Simulation summary

formula & system & theory & remark & result \\
\hline
water-induced Si–O bond scission in aqueous Si(OH)F$_{2}$-OSiH$_{3}$ (a molecular model of SiO$_{2}$) & +2 explicit H2O, pure H2O, associative & DLPNO-CCSD(T)/CBS//B3LYP-D4 plus ωB97M-V/SMD solvation & this method missed its lab check; the change with temperature is unreliable & log10 of the Eyring rate per bond in s⁻¹ (80 °C, in pure water) 2.4; log10 of the Eyring rate per bond in s⁻¹ (160 °C, in pure water) 2.9 \\
aqueous cleavage of the Si-O bond of Si(OH)3-OGe(OH)3 (a cluster model of SiGe's oxide) by OH⁻ with N(CH3)4⁺ & associative route in 1 M pre-associated etchant with 3 extra explicit solvent waters & LC-ωPBE-D3(BJ)/SMD//B3LYP-D4 & this method missed its lab check; the change with temperature is unreliable & log10 of the Eyring rate per bond in s⁻¹ (80 °C, 1 mol/L of preassociated etchant) 6.5 \\